Simulation summary

Within rev-vdW-DF2, the band of the O-H stretch of weakly hydrogen-bonded OH bonded to Si and Zn (one mode per cell) at the reacting site before the step Zn-O-H* + HfCl4 → Zn-O-HfCl3* + HCl (earlier: ZnMe2 binds at O-H and loses Me as CH4, then H2O replaces the grafted group's Me with OH, releasing CH4) on Q³ α-cristobalite SiO2(101) surface (4.9 SiOH nm⁻²) (1.6 nm² cell) (remark: not checked against measurements) is found to have an IR intensity per cell from the dynamic dipole normal to the surface of 0.3 km/mol.